Calculated properties

| Compound | System | Method | Remark | Mean Ed for any lasting damage, 6 random directions [eV] | Mean TDE for producing a Frenkel pair of any atom, not only the struck one, over 6 random directions [eV] | Minimum Ed for Frenkel-pair formation over 12 recoil directions, any atom displaced [eV] |
|---|---|---|---|---|---|---|
| Sb₂Te₃ | primary knock-on tellurium atom, tetradymite structure, bonded to 3 Sb, 140-atom cell at 0 K, at r2SCAN+rVV10's lattice | r2SCAN molecular dynamics | not checked against measurements | 15.1 | 15.9 | 7.93 |